Calculated properties

r²SCAN + transition-state theory run on oxygen vacancy in 10:1:1 amorphous In-Ga-Zn oxide (In:Ga:Zn cation ratio), 177-atom supercell, sample 2 (remark: a learned potential made the glass; not checked against measurements) finished: defect diffusivity at 100 °C in charge state +2, as log10(D in cm²/s) = -18.5, defect diffusivity at 200 °C in charge state +2, as log10(D in cm²/s) = -15.1, defect diffusivity at 300 °C in charge state +2, as log10(D in cm²/s) = -12.8, defect diffusivity at 400 °C in charge state +2, as log10(D in cm²/s) = -11.3
LDA run on tetragonal P42/nmc phase of ZrO2 with 6.25% of its cations replaced by Sr, one adjacent cation plane after another along the c axis of the polar phase, and 3.12% of its O atoms removed for charge neutrality, relaxed lattice, Zr30Sr2O62 simulation cell (remark: not checked against measurements; the tetragonal cell is distorted, and is tetragonal only on average) finished: mean optical dielectric constant = 5.39
RPBE at r²SCAN's lattice run on GaN, lithium-lithium pair (Li(Ga)–Li(i)), charge -1, Cs symmetry, local vibrational mode: the 2nd highest of 9 found about its light atoms, mainly a stretch of N-Li (remark: further local modes may be missing; may lie within the host's longitudinal optical band) finished: harmonic vibrational frequency = 761 cm⁻¹
r²SCAN+rVV10 run on polar orthorhombic (Pca21) HfO2 with Mg on 3.12% of the cation sites and compensating vacancies on 1.56% of the O sites, (001) film at -2% biaxial strain, one quasi-random Hf31MgO63 cell, uniform polarization reversal with oxygen crossing the cation planes, through Pbcm (remark: not checked against measurements) finished: polarization reversal barrier = 141.7 meV per formula unit, end-point energy difference of the switching path (final minus initial) at fixed dopant arrangement = -0.1 meV per formula unit, spontaneous polarization P_s (half the switched charge along c) = 65.7 μC/cm2
ωB97M-V//ωB97X-D3(BJ) run on gas-phase reaction SiCl3(CH2CH2CH3) + cyclo[OSiH2OSiH2OSiH2OSiH2] → SiCl2(CH2CH2CH3)(OSiH2OSiH2OSiH2OSiH2Cl), second reactant: a molecular model of a siloxane ring of four Si; surface modeled: silica (remark: not checked against measurements; part of the path wasn't followed, so the barrier may be higher) finished: activation enthalpy at 298 K relative to the separated reactants on the singlet surface = 99.4 kJ mol⁻¹
TASK run on YPd (space group Cmcm) (remark: not checked against measurements) finished: S_F, summed over both spins = 24.8 Å⁻², average Fermi velocity = 6.21 ×10⁵ m/s, g(E_F), electronic density of states per atom at the Fermi level = 0.603 states/(eV atom)
LDA run on Mn at the (11-22)[1-100] symmetric tilt grain boundary in hcp Ru, solute in place of Ru, solute density per area 1.06 nm⁻² finished: μ(Mn solute) = 2.03 Bohr magnetons
r²SCAN+rVV10 run on W/α-Al2O3(0001) (single adatom, clean surface) (remark: this method missed its lab check on barriers; assumes that the spin changes freely along the path) finished: lowest hopping diffusion barrier = 0.880 eV
ωB97X-D3(BJ) run on gaseous HfEt(NMe2)2⁺, singlet, rearranged, cation of: bis(dimethylamido)(ethyl)hafnium finished: zero-point energy = 6.225 eV
r²SCAN+rVV10 run on bare Ge(111), with adatoms and rest atoms (2×2), surface Ge atom (bonded to 4 Ge; 1.4 Å below the surface's top heavy atom; one of 9 alike) (remark: the real surface's full reconstruction is left out) finished: lower end of the Ge–Ge bond-length range = 2.49 Å, d_max(Ge–Ge) = 2.63 Å
r²SCAN+rVV10//rev-vdW-DF2 run on on Ir(211), the step Ir(cyclo-CCHCHCHCH)(CH2CHCHCH2)(a) → Ir(CH2CHCHCH2)(a) + cyclo-CCHCHCHCH(a) (remark: this method puts whole depositions too far uphill) finished: reaction energy with each species adsorbed separately = 0.00 eV
r²SCAN + defect scattering theory run on cubic AlMo3 (space group Pm-3n), off-center N_Al (remark: not checked against measurements) finished: dρ_0/dc (c → 0) = 29.0 μΩ cm per at.%